Calculated properties

Crystal & Symmetry & System & Theory & Remark & Result \\
\hline
copper & Fm-3m, #225 & randomly distributed Co_Cu substitutional defects, 2.9 per 100 host sites, ferromagnetic initial configuration, static lattice, directionally averaged & r2SCAN + Kubo-Greenwood on PBEsol geometries & over 15% unsure, as the sampled cells differ; functionals differ widely on it; a cell was relaxed with other moments than it ended with; this functional tends to overestimate metals' moments & residual resistivity of one spin channel alone (spin parallel to the starting moments) 0.36 μΩ cm; residual resistivity of one spin channel alone (spin antiparallel to the starting moments) 22 μΩ cm \\
polar orthorhombic (Pca21) ZrO2 with Ga on 6.25% of the cation sites and compensating vacancies on 1.56% of the O sites & - & (001)-oriented film at -1% epitaxial strain, biaxial, one Zr30Ga2O63 special quasirandom structure, uniform switching in which polar layers become spacers and vice versa & HSE06 on r2SCAN+rVV10 geometries & not checked against measurements & switching barrier 29.2 meV per formula unit \\